Q: What does LAK on r2SCAN geometries give for an O atom (bonded to 1 In, 1 Ga and 2 Zn at 1.95 to 2.14 Å) in amorphous InGaZnO4 of low density (5.53 g/cm³) (defect-free, quenched sample 7) (remark: such values missed their lab check; a learned potential made the glass)?
A: The ¹⁷O QCC (C_Q) is 1.85 MHz.